Computed values

the Al4Ba(101) surface [I4/mmm] was studied in DFT (PBEsol), where its work function equals 2.57 eV.
Within DFT (r2SCAN), the Fe5Sn(001) surface [C2/m] is found to have a work function of 4.45 eV.
the MgOSc2(10-10) surface [P6_3/mmc] was studied in r2SCAN+rVV10, where its work function equals 3.49 eV.
the Bi2KSr(102) surface [P4/mmm] was studied in DFT (r2SCAN), where its work function equals 2.57 eV.